compound	symmetry	case	theory	remark	result
monoclinic Pb3Zn3SeTe5	Cm, #8	-	MACE-MPA-0 (machine-learned potential)	doubtful: it relaxed to a cell whose proportions differ from the given one's by over 8%	energy of formation -0.38 eV/atom
rhombohedral Sr4N2FBr	R-3m, #166	-	HSE06	-	calculated band gap 2.67 eV
CoPt2Cu3	Pmmm	-	EAM (force field)	-	lowest optical phonon at the zone centre (negative if imaginary) 50.25 cm⁻¹
hexagonal PdSi	P63/mmc, #194	3 GPa	PBEsol	-	density of states within about 0.2 eV of the Fermi level 0.451 states/eV per atom; mean Fermi velocity 7.242 10⁵ m/s; shear modulus (Hill average) 31.00 GPa; Young's modulus (Hill average) 88.00 GPa; enthalpy relative to the Pnma structure 177.9 meV/atom; Poisson's ratio (Hill average) 0.419